DFT results

We ran HSE12+SOC on the (100) surface plane of baryte (BaSO4) (8.8 Å thin film) and found that its E_vac − E_VBM is 7.45 eV.

We ran r2SCAN+rVV10 on a nanosheet of Ag2HfCl6 (space group P-31m) (thickness of 3 layers) and found that its E_vac − E_VBM is 7.04 eV.

We ran r²SCAN on the (110) surface plane of Ag2CdSiSe2Te2 (space group Fmm2) (12.1 Å thin film) (remark: doubtful: the cells may differ in a second way, such as a distortion that only some of them made, so their differences needn't come from the stated change) and found that its E_vac − E_VBM is 5.71 eV.

When the (001) surface of CaYAgS3 (space group P21/m) (8.8 Å film) is calculated with HLE17, the E_vac − E_VBM is 6.58 eV.

When the (001) surface of SiN2 (space group Pa-3) (4.4 Å film) is calculated with r²SCAN, the E_vac − E_VBM is 5.97 eV.

When the (001) surface plane of BaCdO2 (space group Pnma) (6.0 Å thin film) is calculated with HSE03, the E_vac − E_VBM is 5.75 eV.

When the (010) surface plane of BeHgZnTe3 (space group Imm2) (4.3 Å thin film) is calculated with HSE, the E_vac − E_VBM is 5.44 eV.

When a nanosheet of SnSSe (space group P2/m) (thickness of 2 layers) is calculated with HSEsol, the E_vac − E_VBM is 6.73 eV.

When the (010) surface plane of NaSO2Br (space group P2_1/m) (11.0 Å thin film) is calculated with OFR2, the E_vac − E_VBM is 6.19 eV.

When a nanosheet of LaBrI2 (space group Cmcm) (thickness of 2 layers) is calculated with LDA, the E_vac − E_VBM is 6.39 eV.

We ran HSE on the (11-20) surface plane of ScInSe2 (space group R3m) (5.7 Å thin film) and found that its E_vac − E_VBM is 5.09 eV.

We ran mBEEF on the (100) surface plane of Cu2SiS3 (space group Cmc2_1) (10.8 Å thin film) and found that its E_vac − E_VBM is 5.43 eV.

When the (11-20) surface of InAl3PAs3 (space group P3m1) (6.1 Å film) is calculated with r2SCAN+D3(BJ), the E_vac − E_VBM is 5.66 eV.

When the (010) surface plane of RbGeF2Cl (space group P2_1/m) (15.0 Å thin film) is calculated with HSE, the E_vac − E_VBM is 6.57 eV.

When the (001) surface of Ruddlesden-Popper Sr2TiO4 (space group I4/mmm) (12.5 Å film) is calculated with GGA-PBEsol, the E_vac − E_VBM is 4.10 eV.

We ran EV93 on the (11-20) surface of AcScTeO6 (space group P312) (5.4 Å film) and found that its E_vac − E_VBM is 6.15 eV.